{"compound": "ZnAg15SiP15N32", "space_group": "I-4", "method": "DFT-PBEsol", "density [g/cm³]": 6.27, "energy above competing phases [meV/atom]": 145}
{"compound": "Cu2Ni3Hf", "space_group": "R3m", "method": "DFT-r2SCAN", "density [g/cm³]": 10.76, "energy above competing phases [meV/atom]": 42, "cohesive energy [eV/atom]": 4.98, "states at Fermi level [per eV per atom]": 0.43}